At the r2SCAN+rVV10 level, a free-standing (011) slab of antipolar orthorhombic (Pbca) Hf₀.₅Zr₀.₅O₂ with 8 cation layers (orientation given in the axes of a 10.0 × 5.2 × 5.1 Å cell, Hf planes alternating with Zr planes, 3 H₂O per surface, in-plane cell area 73 Å²) (remark: not checked against measurements; sensitive to the arrangement of H) shows an effective coordination number CN_eff for cation plane 1, starting from the termination with the higher vacuum level of 5.7, an effective coordination number CN_eff for cation plane 2, starting from the termination with the higher vacuum level of 6.9, an effective coordination number CN_eff for cation plane 3, starting from the termination with the higher vacuum level of 6.8, an effective coordination number CN_eff for cation plane 4, starting from the termination with the higher vacuum level of 6.9, an effective coordination number CN_eff for cation plane 5, starting from the termination with the higher vacuum level of 6.9 and an effective coordination number CN_eff for cation plane 6, starting from the termination with the higher vacuum level of 6.8.